formula, system, method, remark, result
monolayer ZrNCl on Au(110), -, r²SCAN+rVV10 with HSE06 band edges, "this method failed a lab check: a barrier's change between two contacts, against spectra", electron barrier 0.219 eV; hole barrier 2.663 eV
Co (0001) deposited on rock salt-structured LiCl (001), -, r²SCAN+rVV10, this method failed a lab check: a work of adhesion's change between two substrates, work of separation 0.44 J/m²; work of adhesion (at most twice the metal's surface energy) 0.44 J/m²; contact angle 146 degrees
largely disordered HfY on amorphous HfO2 with 7 O/nm² between them, -, r²SCAN with HSE06 band edges, a learned potential made the glass; doubtful, hole barrier 4.627 eV
Pm-3n Nb3Pt(110) on P3121 GeO2(10-11), -, r²SCAN+rVV10, this method failed a lab check: work of separation, work of separation 3.24 J/m²
amorphous Al0.6Zr0.4O1.03N0.44 on GaN, -, dielectric-dependent PBE0, a learned potential made the glass, calculated insulator gap 4.873 eV
Si→As substitution at the TiSi(010)/Si(110) junction interface, 1.59×10¹⁴ per cm², r2SCAN meta-GGA, the contact is strongly strained; an idealized interface; this method failed its lab check, segregation energy (from the interior of Si) -1.03 eV; segregation energy (from the interior of TiSi) -0.75 eV; partition energy (inside TiSi less inside Si) -0.28 eV
CoSi₂/InAlP₂ (001) Schottky junction, -, r²SCAN with HSE06 band edges, this method failed a lab check: a barrier's change between two contacts on one III–V crystal; this method failed a lab check: a barrier's change between two nitrides or other such compounds on Si or Ge, electron barrier 1.19 eV; hole barrier 1.05 eV
SiO₂ (001) [I4̄2d] (distorted by relaxation)/rock-salt NbN (100) interface, -, r²SCAN+rVV10, carriers leaked into the film; an idealized interface; this method failed its lab check, inverse interface capacitance with frozen ions 2.9 m²/F; added equivalent oxide thickness with frozen ions 1.0 Å